Calculations on Cl/Co(0001) with 9.5 Cl atoms nm⁻² adsorbed on the originally clean surface (0.63 nm² cell) with r2SCAN+rVV10 (remark: this method missed its lab check on level shifts) yield an E$_{vac}$ − E$_{F}$ of 5.35 eV and a work function change relative to the unmodified surface of 0.28 eV. Calculations on an O atom (bonded to 3 In; 1.79 Å from the defect) at interstitial H (charge +1; as a hydroxyl; nearest metals In at 2.6 Å, In at 2.7 Å, In at 2.8 Å, In at 2.9 Å and In at 3.1 Å) in amorphous In-Zn oxide (In:Zn = 5:1) with DFT (r2SCAN) (remark: such values missed their lab check; a learned potential made the glass) yield a C_Q (e²qQ/h) of ¹⁷O of 3.64 MHz and an EFG asymmetry parameter η of 0.32. With hybrid DFT (HSE06), we obtain for Sc on Al's site next to a vacancy of N in wurtzite AlN (P63mc) (charge -2, spin 1/2, about C1 symmetry, nucleus: Al with 3 N at 1.95 to 1.97 Å, 2.81 Å from the atom with the most spin) (remark: the isotropic part lacks core polarization) a ²⁷Al Fermi contact coupling A$_{iso}$ of 164 MHz and a ²⁷Al anisotropic hyperfine constant b (A∥ = a + 2b) of 12.6 MHz. With r2SCAN+rVV10, we obtain for the band of the antisymmetric Hf-O stretch of O bonded to four Hf (mixed with the Hf-O stretch of OH bonded to two Hf; one mode per cell) at the reacting site after the step O-HfCl3* + H2O → O-HfCl2(OH)* + HCl (earlier: HfCl4 binds at O-H and loses Cl as HCl) on hydroxylated monoclinic HfO2(-111), with 2.3 terminal OH and 2.3 bridging OH per nm² (1.3 nm² cell) (remark: the product may have lower forms) a ⟨d⟩ of the stretching bonds of 2.239 Å and a bond-parallel Cartesian force constant k$_{∥}$ between the two bonded atoms of 1.1 eV/Å². Calculations on the etch step (*Si)GeCl3 + *Si-Cl → *Si-*Si + GeCl4(g), where the two that stay were already bonded before the step (GeCl4 leaving, with a neighbour's Cl; once the site has reacted with 2 HCl) on Si0.5Ge0.5(100)-(2×1), with one Cl on each dimer atom (at the Ge that starts bonded to Cl at 2.15, Cl at 2.16, Cl at 2.16 and Si at 2.45 Å, whose 2.45 Å bond breaks, 1.22 nm² cell) with HSE06-D3(BJ)//r2SCAN+rVV10 (remark: r2SCAN+rVV10 missed its lab check on barriers; a higher saddle may lie on the way; includes the strain of a crowded layer; one random arrangement of the alloy; the saddle covers only part of the step) yield an effective barrier (largest energy rise from an earlier to a later state along the pathway, including desorption) of 1.90 eV. Calculations on an Y substitutional on Ge in rutile GeO$_{2}$ (P4$_{2}$/mnm) (charge 0, spin 1/2, about Cs symmetry, nucleus: Y with 8 O at 2.05 to 3.02 Å, part of the defect, 2.3 Å from the atom with the most spin) with hybrid DFT (HSE06) yield a Voronoi spin population of the atom of -0.005 electrons, a N$_{s}$↑ − N$_{s}$↓ in the atom's PAW sphere of -0.001 electrons, a p-orbital spin population in the atom's PAW sphere of -0.005 electrons and a d-projected spin magnetization within the atom's PAW sphere of -0.006 electrons. With PBE0-D3(BJ) on r2SCAN+rVV10 geometries, we obtain for the reaction Zn-O + HF → Zn-F + H-O of one molecule with one Zn-O bond in amorphous phase of ZnSnO$_{3}$ (at one 2 Å bond picked for a low transition state and for a low product, with the attacked Zn bonded to 4 O, and the leaving O to 1 Zn and 2 Sn at angles of 102° and 117° to the bond) (remark: the same calculation in r2SCAN+rVV10 missed its lab check on reaction energies; a learned potential made the glass; other bonds change too; the search is unsure in glasses with a metal; the molecule falls apart with no barrier; the attacked bond doesn't fully break; includes a lasting rearrangement of the glass) an energy of the product minus that of the free molecule plus the empty glass of -1.65 eV. Calculations on Sb on W's site in amorphous WSi2 (mean over sites) with RPBE on r2SCAN geometries (remark: not checked against measurements; a learned potential made the glass; sites were chosen for an easy hop of the host's atom) yield an energy barrier for hopping into an adjacent W vacancy of 0.85 eV. With r2SCAN+rVV10 on r2SCAN geometries, we obtain for one impact of a neutral 4 eV Xe atom on Pt(111) without adsorbates (incident at 45° from the normal, on a line that passes 0.89 Å from Pt at the top and 1.11 Å from Pt at the top, slab at 0 K, at the moment of the greatest force on the projectile) (remark: not checked against measurements; one trajectory, not a mean) a PE vs. resting slab + distant projectile of 1.62 eV. With harmonic transition-state theory on r2SCAN+rVV10//rev-vdW-DF2, we obtain for CCHCCCHCHCC* → CHCCCHCHCC* + C* on Rh(100) (remark: the same calculation in rev-vdW-DF2 missed its lab check on barriers; close to its periodic image, so may depend on the cell's size) a decadic logarithm of the forward rate coefficient in s⁻¹ at 200 °C of 3.6, a decadic logarithm of the forward rate coefficient in s⁻¹ at 300 °C of 5.2, a decadic logarithm of the forward rate coefficient in s⁻¹ at 400 °C of 6.3 and a log10(k$_{rev}$/s⁻¹) at 300 °C, per site at unit coverages of -2.1. With DFT (PBEsol), we obtain for the band of the O-H stretch of OH bonded to Ga and Hf (one mode per cell) at the reacting site after the step Hf-O-H* + GaMe3 → Hf-O-GaMe2* + CH4 (earlier: HfCl4 binds at O-H and loses Cl as HCl, then H2O replaces the grafted group's Cl with OH, releasing HCl (three times)) on low-cristobalite SiO$_{2}$(101) (single-silanol coverage: 4.9 nm⁻²) (1.6 nm² cell) (remark: such values missed their lab check in r2SCAN+rVV10; the product may have lower forms) a vibrational frequency in the harmonic approximation of 3761 cm-1. Calculations on the gas-phase reaction between AlCl₃ and GeH₃ yielding AlCl₂ and GeH₃Cl by abstraction with PW6B95-D3(BJ)//ωB97X-D3(BJ) (remark: the same calculation in ωB97M-V missed its lab check on activation energies; the saddle lies below the separated products) yield an activation enthalpy at 298 K relative to the separated reactants on the doublet surface of 57.6 kJ/mol. With HSE06 (partly with r2SCAN force constants) + T-matrix and Boltzmann transport, we obtain for a Mn substitutional on Ga in GaN (charge +2, 2 unpaired electrons, no free-carrier scattering, 1e20 defects/cm³, 300 K, relaxation-time approximation) (remark: the same calculation in r2SCAN missed its lab check on dopants that give free carriers; the defect's scattering is probably a little low; leaves out scattering by the defect's spin or reorientation; the change in the bonds probably reaches beyond the atoms calculated; from a small supercell, whose images affect the defect strongly) a 50% accumulation frequency of the lattice thermal conductivity of 2.3 THz and a phonon mean free path Λ corresponding to a normalized cumulative thermal conductivity of 50% of 930 nm. Calculations on a Si substitutional on Hf neighboring an Al substitutional on Hf in ordered Hf$_{0.5}$Zr$_{0.5}$O$_{2}$ (Pc) (polar orthorhombic phase, Hf and Zr in alternate (001) planes, charge 0, spin 1/2, about C1 symmetry, nucleus: Hf with 7 O at 2.05 to 2.37 Å, 3.6 Å from the atom with the most spin) with hybrid DFT (HSE06) (remark: a lower, rearranged state exists; the isotropic part lacks core polarization) yield an isotropic hyperfine coupling constant of ¹⁷⁷Hf of -7.21 MHz and a dipolar ¹⁷⁷Hf hyperfine coupling constant T (A∥ = a$_{iso}$ + 2T) of 0.71 MHz. Calculations on Cu(Me-amd) adsorbed on Al-terminated θ-CuAl2(001) precovered with 15.7 Al per nm² (1.46 nm² cell, Me-amd: N,N'-dimethylacetamidinate) with RPBE//rev-vdW-DF2 (remark: the same calculation in rev-vdW-DF2 missed its lab check on clean surfaces; the surface itself rearranges; an adsorbed state may be short-lived) yield an adsorption energy (negative values indicate binding) of -3.61 eV. Calculations on a Pt substitutional on Ga in ordered Ga$_{0.25}$Al$_{0.75}$P (P$\bar{4}$3m) (an ordered alloy) with DFT (r2SCAN) (remark: the spin is unsure) yield a number of unpaired electrons per defect of charge +2 of 1, a number of unpaired electrons per defect of charge -2 of 1, a Pt local moment for q = +2 (PAW sphere) of 0.25 Bohr magnetons and a Pt local moment for q = -2 (PAW sphere) of 0.35 Bohr magnetons. With r2SCAN+rVV10, we obtain for the antipolar Pbca phase of ZrO$_{2}$ with 6.25% cation-site Sc and 3.12% anion-site Cl substitution (stress-free, one quasi-random Zr30Sc2O62Cl2 cell) (remark: not checked against measurements) a calculated E$_{gap}$ (counting any defect levels) of 4.22 eV. With hybrid DFT (HSE06), we obtain for C_i near SiO$_{2}$/4H-SiC on the polar (0001) and (0001̄) faces (model 3) (5.4 Å into the 4H-SiC from interface 2, the C face, (000-1), of 4H-SiC against SiO2, bonded to 1 C + 2 Si at charge +2, bonded to 4 Si at charge -2) (remark: one site in one model; this method missed its lab check) a C$\bar{1}$3 Fermi-contact coupling constant of the atom with the highest spin density, charge state -1 of 41.6 MHz. With r2SCAN+rVV10, we obtain for (CH$_{2}$)_N in free-standing monolayer h-BN an equilibrium charge state at midgap of -1 e. Calculations on monoclinic ZrO$_{2}$ of space group P21/c doped with Y at a 3.12% cation-site fraction and Cl at a 1.56% anion-site fraction (stress-free, one quasi-random Zr31YO63Cl cell) with hybrid DFT (HSE06) (remark: not checked against measurements) yield a smallest of the three pseudocubic lattice parameters of 5.168 Å, an intermediate pseudocubic lattice parameter of 5.241 Å and a maximum pseudocubic lattice parameter of 5.307 Å. Calculations on an ordered monolayer of the thiol C18H38S (R-SH → RS* + H*, R = octadecyl, H* on a surface anion) on alpha-phase Al$_{2}$O$_{3}$ with a clean exposed (0001) plane (3.41 molecules per nm², 2 per cell) with r2SCAN+rVV10 on rev-vdW-DF2 geometries (remark: this kind of calculation missed its lab check; such changes were mostly too negative) yield a work function shift relative to the uncoated surface, from the vacuum potential step in the absence of band bending of 1.11 eV. With DFT (r2SCAN), we obtain for Ca migration by the vacancy mechanism in ScAl (Pm-3m) (starting from Ca on Al's site and a vacancy of Al, whose lowest pair has Ca moved to Sc's site) (remark: not checked against measurements; the whole cell distorts, so it may depend on the cell's size; an upper bound; activation energies built on it missed their lab check) an activation energy for migration in three dimensions of 3.12 eV and a highest saddle-point energy for solute jumps, relative to the most stable solute–vacancy pair of 0.75 eV. With harmonic transition-state theory on rev-vdW-DF2, we obtain for the reaction Mo(N(CH3)2)2* + H* → Mo(N(CH3)2)* + HN(CH3)2* on Mo/Si-terminated tetragonal MoSi2(110) (remark: this method missed its lab check on barriers; the saddle is only one stage's, and another may be higher; DFT didn't follow the whole path) a log10 of the forward rate constant in site⁻¹ s⁻¹ at 200 °C and unit coverages of -2.3, a log10 of the forward rate constant in site⁻¹ s⁻¹ at 300 °C and unit coverages of 0.4, a log10 of the forward rate constant in site⁻¹ s⁻¹ at 400 °C and unit coverages of 2.3 and a log10(k$_{rev}$/s⁻¹) at 300 °C, per site at unit coverages of 6.9. With DD-RSH-CAM, we obtain for interstitial Au in ceria (CeO2) (Fm-3m) (remark: a further charge may be stable; a lower state may be missing; this method missed its lab check) a most positive stable charge of 5 e and a lowest thermodynamically stable charge state of 0.00 e. With r2SCAN on HSE06 geometries, we obtain for a Te substitutional on As neighboring an As antisite on the Ga site in GaAs (charge 0, spin 1/2, about C3v symmetry, nucleus: As with 4 Ga at 2.45 to 2.46 Å, 6.15 Å from the atom with the most spin, mean of 6 alike) (remark: rough, as it's sensitive to the k-mesh) a C$_{Q}$(⁷⁵As) of 5.85 MHz. Calculations on the band of the antisymmetric Si-H stretch of SiH2 bonded to two Si (one mode per cell) at the reacting site after the step Si2H6(g) → Si2H5* + H* (at two neighbouring top atoms (bare Si and bare Si)) on Si(111) with adsorbed H covering the rest of the surface (1.2 nm² cell) with DFT (PBEsol) (remark: not checked against measurements; the product may have lower forms) yield an IR intensity per cell with the field normal to the surface of 0.0 km/mol. Calculations on an O vacancy near the interface of GeO2 on Ge(111) (0.6 Å into the amorphous GeO2 from interface 1, at a site bonded to 2 Ge) with DFT (r2SCAN) (remark: one site in one model; one charge is only metastable; the same calculation in HSE06 missed its lab check) yield an ε(+1/0) − E$_{VBM}$, Ge of -1.49 eV, an ε(0/-1) − E$_{VBM}$, Ge of 0.74 eV and an ε(-1/-2) − E$_{VBM}$, Ge of 0.81 eV. With harmonic transition-state theory on r2SCAN+rVV10//rev-vdW-DF2, we obtain for the reaction AlI2* + NiCl2* → AlClI2* + NiCl* on Al-terminated NiAl(100) (remark: the same calculation in rev-vdW-DF2 missed its lab check on barriers; an adsorbate has partly split) a log10 of the forward rate constant in site⁻¹ s⁻¹ at 200 °C and unit coverages of 8.9, a log10 of the forward rate constant in site⁻¹ s⁻¹ at 300 °C and unit coverages of 9.5 and a log10 of the forward rate constant in site⁻¹ s⁻¹ at 400 °C and unit coverages of 10.0. Calculations on an O atom (bonded to 2 In and 1 Ga; to 3 In and 1 Ga without the defect; 3.52 Å from the defect) at interstitial H (charge -1; as a hydroxyl; nearest metals Ga at 2.3 Å, In at 2.4 Å, In at 2.5 Å, In at 2.7 Å and In at 2.8 Å) in amorphous InGaO_x (In/Ga = 2/1) with LAK on r2SCAN geometries (remark: such values missed their lab check; a learned potential made the glass; it may ionize in a larger cell; metals trap two of the electrons, and in HSE06 such forms are almost never as stable as charge +1) yield a C_Q (e²qQ/h) of ¹⁷O of 4.63 MHz. With LAK on r2SCAN geometries, we obtain for a Zn atom (bonded to 4 O; 3.89 Å from the defect) at an O vacancy with one H 3.3 Å away (charge -1; as H on metal; the missing O was bonded to 3 In and 1 Zn; the metals nearest to the vacant site are In at 1.8 Å, In at 1.9 Å, In at 2.0 Å, In at 3.4 Å and In at 3.5 Å) in amorphous InZnO_x (In/Zn = 2/1) (remark: such values missed their lab check; a learned potential made the glass; metals trap two of the electrons, and in HSE06 such forms are almost never as stable as charge +1) a nuclear quadrupole coupling constant C_Q of ⁶⁷Zn of -21.1 MHz. Calculations on the reaction Ni(acac)* → Ni* + acac* on Ni/Si-terminated NiSi(010) (axes b < a < c) (acac: acetylacetonate) with r2SCAN+rVV10//rev-vdW-DF2 (remark: this method puts whole depositions too far uphill) yield an energy change of the surface reaction, each species adsorbed on its own of -1.51 eV. With PBEsol on HSE06 geometries, we obtain for a vacant O site neighboring a Ca substitutional on Ga in beta-Ga$_{2}$O$_{3}$ (charge +3, spin 1, on the Ga site with 4 O at a mean 1.84 Å and the O site with 3 Ga at a mean 1.91 Å, about C1 symmetry, nucleus: Ga with 4 O at 1.81 to 1.91 Å, 1.91 Å from the atom with the most spin, mean of 2 alike) (remark: the isotropic part lacks core polarization) an A$_{iso}$(⁶⁹Ga) of -33.6 MHz and a ⁶⁹Ga anisotropic hyperfine parameter b (A∥ = a + 2b) of -0.62 MHz.